Simulation summary

[PET-OMat-S (machine-learned potential)] BIn2PSb2 (P3m1, trigonal), (11-20) surface, 4.2 Å thick layer: surface energy per unit area = 0.29 J/m^2
[HSE06@PBE] corundum-type gallium sesquioxide, (0001) surface, 6.7 Å thick layer: E_vac − E_CBM = 3.67 eV [experiment: Ga2O3 (C2/m): electron affinity 4 eV (approximate)]
[DFT (PBE)] SSe5Zn6 (Cm, monoclinic): mean atomic volume = 23.0 Å^3/atom
[DFT (r2SCAN)] scandium orthotantalate (I-4m2, tetragonal), (100) surface, 5.9 Å thick layer: average distance from each atom to its closest neighbor = 1.935 angstrom, film thickness t from the outermost nuclear positions = 4.998 angstrom, shortest interatomic distance d_min = 1.836 angstrom